Calculated properties

formula, symmetry, system, method, mean atomic volume [Å^3/atom]
Si5C4Ge, Imm2, -1.5% (001) biaxial strain, DFT (PBEsol), 11.6